Simulation summary

Compound	Space group	Case	Theory	Remark	Isotropic ²⁷Al HFCC [MHz]	²⁷Al dipolar hyperfine coupling b (A_∥ = a_iso + 2b) [MHz]
alpha-Al2O3	R-3c, no. 167	Mg_Al–V_O pair, charge 0, spin 1/2, about C1 symmetry, nucleus: Al with 5 O at 1.79 to 1.98 Å, 3.72 Å from the atom with the most spin	r2SCAN on HSE06 geometries	the isotropic part lacks core polarization	35.8	5.87
aluminum nitride AlN	-	point defect C_i, charge 0, spin 1, about Cs symmetry, nucleus: Al with 4 N at 1.92 to 1.96 Å, 2.49 Å from the atom with the most spin	HSE06	the ground state is unsure; the isotropic part lacks core polarization	-4.13	1.74